Ga6AlAs7 (R3), neutral Ga-on-As antisite (site 3 of 3), 42-atom cell, from the pure elements / DFT (LDA) (remark: doubtful: it includes the strain energy of another functional's geometry) / formation energy: 2.11 eV
α-LaS₂ / DFT-HSE06 / formation energy: -2.06 eV/atom [observed: LaS2 (phase not stated): formation enthalpy = -148.3 kcal/mol (298 K)]